DFT results

crystal	case	theory	remark	Arrhenius activation energy for reaction from the adsorbed state (250 °C) [eV]	lg(k/s⁻¹) for the reaction starting from the adsorbed state, 250 °C	log10 of the rate constant of the reverse reaction in s⁻¹ at 250 °C	base-10 logarithm of the reactive sticking coefficient, 250 °C
amorphous SiO2 with 4.1 OH per nm²	reaction W(CO)6 → W(CO)5* + CO, 1.45 nm² cell, gas at 10 Pa	transition-state theory on HSE06-D3(BJ)//r²SCAN+rVV10	r2SCAN+rVV10 missed its lab check on sticking probabilities; one patch of a glass that a learned potential made; the slab has a lower form	1.34	0.3	8.9	-9.6